DFT results

Formula  Space group  Theory  Remark  Net moment [μB per atom]
Sc2RuTl  P4/mmm  r2SCAN meta-GGA  -  0.00
orthorhombic Er3Fe4Ge4  Immm  r2SCAN meta-GGA  4f moments left out  0.00
tetragonal Ho2CdGe2  P4/mbm  r2SCAN meta-GGA  4f moments left out  0.00
orthorhombic CaRhBi  Pnma  r2SCAN+rVV10  -  0.00
orthorhombic Ba3Zn2In3  Cmcm  r2SCAN+rVV10  -  0.00
tetragonal lithium beryllium silicate (Li2BeSiO4)  I-4  r2SCAN meta-GGA  -  0.00
hexagonal Sc2InS  P6_3/mmc  r2SCAN+rVV10  -  0.00
orthorhombic La4GeTe3  Cmmm  r2SCAN+rVV10  -  0.00